DFT results

Calculations on 6H-perovskite Ba₃GdRu₂O₉ with r²SCAN yield a mean field temperature of 413 K and a Curie Weiss temperature of -18 K.
Calculations on intermetallic CoNi₂Zn₄ (#139) with r²SCAN (remark: The state that began with all its spins parallel has lost its moments, and lies 22 meV per spin above this order in r2SCAN, which is far less than parallel spins do in the model. So its spins don't follow the model, and none of these values can be relied on) yield a mean field temperature of 204 K, a Curie Weiss temperature of -275 K, a magnon bandwidth of 217 meV and a fastest magnon speed of 150 km/s.